{"compound": "rhombohedral SrCa3MgIn3", "space_group": "R3m", "method": "r2SCAN+SOC", "remark": "doubtful: it includes the strain energy of another functional's geometry", "energy relative to the composition-weighted average of Sr4MgIn3 and Ca4MgIn3 in their R-3m forms [meV/atom]": 5.346}